DFT results

Formula & Case & Method & Remark & +2/+1 ionization level above the VBM of bixbyite In$_2$O$_3$ [eV] \\
\hline
Al-for-In substitution in the near-interface region of an a-Al$_2$O$_3$/bixbyite In$_2$O$_3$(001) stack & distance to interface 1: 1.1 Å, bixbyite In$_2$O$_3$ side & HISS & one site in one model; involves a charge at which the stack's own anions bond to each other; the same calculation in HSE06 missed its lab check & 1.17 \\